Computed values

Q: What does hybrid DFT (HSE06) give for KCaUBr6 [P-31c]?
A: The calculated least direct gap is 3.26 eV.